* gaseous tris(dimethylamido)antimony (Sb(NMe2)3), Sb atom (bonded to 3 N), one molecule in free space: PBEsol ΔSCF on r²SCAN+rVV10 geometries (remark: its lab check passed, but lacked some of these elements; its calibration, in a metal, may not carry over) Sb 3d5/2 core ionization energy (vacuum-level reference, calibrated using one measured peak) 534.67 eV
* bare GaSb(110): PBEsol ΔSCF on r²SCAN+rVV10 geometries (remark: the substrate's Sb line converged slowly; its calibration, in a metal, may not carry over) bulk-like Sb 3d5/2 binding energy at about 5 Å depth (vacuum-level reference, calibrated using one measured line) 532.55 eV
* gaseous tris(trimethylsilyl)antimony (Sb(SiMe3)3), Sb atom (bonded to 3 Si), one molecule in free space: r²SCAN ΔSCF on r²SCAN+rVV10 geometries (remark: its lab check passed, but lacked some of these elements; its calibration, in a metal, may not carry over) Sb 3d5/2 core ionization energy (vacuum-level reference, calibrated using one measured peak) 532.95 eV
* gaseous triethoxoantimony (Sb(OEt)3), Sb atom (bonded to 3 O), one molecule in free space: RPBE ΔSCF on r²SCAN+rVV10 geometries (remark: its lab check passed, but lacked some of these elements; its calibration, in a metal, may not carry over) Sb 3d5/2 core ionization energy (vacuum-level reference, calibrated using one measured peak) 535.73 eV